Computed values

Within r2SCAN meta-GGA, TaFe<sub>7</sub>Co<sub>24</sub> (Pm-3m) is found to have a calculated density of 9.18 g/cc, an E<sub>hull</sub> (compound itself excluded from the hull) of 106 meV atom⁻¹, an E<sub>coh</sub> of 4.82 eV per atom and a DOS at the Fermi level of 0.57 per eV per atom.

Within r2SCAN+U+rVV10, Bi3Mn2O6Cl (P2/c) is found to have a calculated density of 6.99 g/cc and an E<sub>hull</sub> (compound itself excluded from the hull) of 56 meV atom⁻¹.

AgHg<sub>2</sub>GaTe<sub>4</sub> (I-42m) was studied in r2SCAN+rVV10, where its calculated density equals 6.96 g/cc, its E<sub>hull</sub> (compound itself excluded from the hull) equals 2 meV atom⁻¹ and its E<sub>coh</sub> equals 2.42 eV per atom.

Within r2SCAN meta-GGA, Ca<sub>3</sub>Zr<sub>2</sub>O<sub>7</sub> (I4/mmm) is found to have a calculated density of 4.06 g/cc, an E<sub>hull</sub> (compound itself excluded from the hull) of 177 meV atom⁻¹ and an E<sub>coh</sub> of 6.49 eV per atom.